[HSE] monoclinic HfO2 [P21/c], Sc on Hf's site next to Zr on Hf's site, charge 0, spin 1/2, about C1 symmetry, nucleus: O with 2 Hf at 2.14 to 2.23 Å and 1 Sc at 2.19 Å, with the most spin: isotropic ¹⁷O hyperfine coupling a = -44.5 MHz, axial ¹⁷O hyperfine coupling b (A∥ = a + 2b) = -122 MHz, quadrupole coupling eQVzz/h of ¹⁷O = -14.5 MHz, field-gradient asymmetry η = 0.09, net spin on the atom (in its Voronoi cell) = 0.827 electrons, net s spin on the atom (in its PAW sphere) = 0.012 electrons